First-principles data

wurtzite AlN (P63mc), Li on Al's site, net spin 2 μB at charge 0 and 1 μB at charge -1 | HISS (remark: such values missed their lab check) | vertical emission energy if radiative (electron capture at charge 0) 4.07 eV | vertical photoionization energy (electron release from charge -1) 5.99 eV | vertical emission energy if radiative (hole capture at charge -1) 0.63 eV | vertical photoionization energy (hole release from charge 0) 2.55 eV
C (Fd-3m), Al on C's site next to a vacancy of C, net spin 0 μB at charge +1 and 1 μB at charge 0 | HISS (remark: such values missed their lab check) | vertical emission energy if radiative (electron capture at charge +1) 4.87 eV | vertical photoionization energy (electron release from charge 0) 5.41 eV | vertical emission energy if radiative (hole capture at charge 0) 0.61 eV | vertical photoionization energy (hole release from charge +1) 1.14 eV
α-Al2O3 (R-3c), In on Al's site, net spin 1 μB at charge +1 and 0 μB at charge 0 | DFT-HSE06 (remark: such energies were too low in their lab check) | vertical emission energy if radiative (electron capture at charge +1) 6.47 eV | vertical photoionization energy (hole release from charge +1) 1.65 eV
c-Si, substitutional Ge next to substitutional Zn (Ge_{Si}–Zn_{Si}), M_tot = 2 μ_B at q = 0, M_tot = 1 μ_B at q = -1 | DFT-HSE06 (remark: the spin is unsure; such energies were too low in their lab check) | vertical emission energy if radiative (electron capture at charge 0) 0.70 eV | vertical photoionization energy (hole release from charge 0) 0.44 eV
alpha-quartz SiO2 (P3221), C on Si's site next to a vacancy of O, net spin 0 μB at charge +2 and 1 μB at charge +1, in a metastable form at charge +2 | DFT-r2SCAN (remark: one charge is never the lowest (negative U); such energies were too low in their lab check) | vertical emission energy if radiative (electron capture at charge +2) 1.79 eV | vertical photoionization energy (hole release from charge +2) 4.81 eV
ordered Hf0.5Zr0.5O2 (Pc), Hf-site Au (Au_{Hf}), M_tot = 0 μ_B at q = +1, M_tot = 1 μ_B at q = 0 | HISS (remark: the host also self-traps holes; such values missed their lab check) | vertical emission energy if radiative (hole capture at charge 0) 0.11 eV | vertical photoionization energy (hole release from charge +1) 3.67 eV
m-HfO2, Hf-site Ca next to a H interstitial (Ca_{Hf}–H_{i}), spin state with total moment 0 μB for defect charge +1 and 1 μB for defect charge 0, metastable form of the defect at charge 0 | DFT-HSE06 (remark: one charge is never the lowest (negative U); such energies were too low in their lab check) | vertical emission energy if radiative (electron capture at charge +1) 0.24 eV
monoclinic Ga2O3, Ga-site Os (Os_{Ga}), Ga site in a shell of 6 O, mean radius 2.00 Å, charge states +2 and +1 with net moments of 3 μB and 2 μB respectively | DD-r²SCAN (remark: such values missed their lab check) | vertical emission energy if radiative (electron capture at charge +2) 2.09 eV | vertical photoionization energy (electron release from charge +1) 3.94 eV